Calculated properties

crystal	space group	system	theory	remark	result
SiSSe	I-4m2, No. 119	-	MACE-MPA-0+D3(BJ) (machine-learned potential)	-	formation enthalpy -0.5 eV per atom
Al7PSb6	I-4m2, No. 119	-	GGA-PBEsol	-	formation enthalpy -0.1 eV per atom
V2TiMoS8	Pmm2	-	LDA	doubtful: it includes the strain energy of another functional's geometry	formation enthalpy -1.2 eV per atom
CuZrP2	P4/nmm, No. 129	-	MS-B86bl	-	formation enthalpy -0.8 eV per atom
Na2SrSe2	P-3m1, No. 164	-	HSE03	-	electron effective mass 0.24 m_e
BaTa2Sb2O11	Cm	on the lattice of SrTa2Sb2O11	GGA-PBEsol	-	electron effective mass 0.51 m_e
TlIn4I5	R-3m, No. 166	-	vdW-DF3-opt2	doubtful	direction-averaged hole mass m_h (harmonic mean) 0.320 m_e
Ta4Fe2NiPdSn4	I-4	-	HSEsol	-	electron effective mass 0.71 m_e
Ru3Ni	Pmm2, No. 25	biaxially strained by +1.5% in the (001) plane	rev-vdW-DF2	-	DOS within ~0.2 eV of E_F 1.047 states/eV per atom; mean Fermi velocity ⟨v_F⟩ 3.526 10⁵ m/s; strain energy E_s 9.864 meV/atom; avg. in-plane stress (+ = tension) 8.059 GPa
Bi2AsSeCl	I-4m2, No. 119	under an applied pressure of 1 GPa	PET-OMat-S (machine-learned potential)	-	volume per atom 28 Å3/atom
pyrite-type MgSe2	Pa-3	-	rev-vdW-DF2	-	Poisson's ratio ν_H in the Hill approximation 0.256; aggregate compressional wave velocity V_P 4.603 km/s; v_t (polycrystal) 2.637 km/s; Debye temperature from elastic constants 308.9 K
Ba2SrHgO4	P2/m	-	GGA-PBEsol	-	density 6.928 g/cm3; lattice parameter along the a axis 6.228 Å; c-axis length 6.247 Å; conventional-cell β 102.8 deg
Sn8S5SeTe2	P2/m, No. 10	-	MACE-MPA-0 (machine-learned potential)	-	compression modulus 41 GPa
Sn3Pb2Si	P3m1, No. 156	-	r²SCAN	-	formation enthalpy 0.2 eV per atom
FeZr2Ga2	P4/mbm, No. 127	-	PET-OMat-S (machine-learned potential)	-	formation enthalpy -0.4 eV per atom
BaZn2	C2/c, No. 15	-	r²SCAN	doubtful: it includes the strain energy of another functional's geometry	formation enthalpy -0.2 eV per atom
ZnTl3AsSe4	P1	+1% biaxial strain in the (001) plane	GGA-PBEsol	-	strain energy E_s 0.839 meV/atom; avg. in-plane stress (+ = tension) 0.502 GPa
Mo3Co2Cu3	R32, No. 155	-	r²SCAN+rVV10	doubtful: a missing or small moment may come from starting with too little spin, or none	DOS within ~0.2 eV of E_F 0.950 states/eV per atom
Nb6FeSb2	P-62m, No. 189	-	PET-OMat-S (machine-learned potential)	-	volume per atom 18 Å3/atom
BaAg2SnSe3Te	P1, No. 1	biaxially strained by -3% in the (001) plane	HSE	-	theoretical E_g^dir 1.140 eV; median ħω of optical transitions 5.285 eV; strain energy E_s 8.065 meV/atom; avg. in-plane stress (+ = tension) -1.426 GPa
Ca2Fe2N3	C2/m, No. 12	-	r²SCAN	-	min. N–1NN distance 1.793 Å; first-shell N bond distance (max.) 1.941 Å
CaCu6As2	P4/mmm, No. 123	-	optB88-vdW	-	DOS within ~0.2 eV of E_F 0.310 states/eV per atom
FeZnPb2O6	R3, No. 146	+3% [0001] uniaxial strain	r²SCAN	-	theoretical energy band gap 0.0 eV
PbN3Cl	P21/m, No. 11	-	LAK	-	median ħω of optical transitions 5.965 eV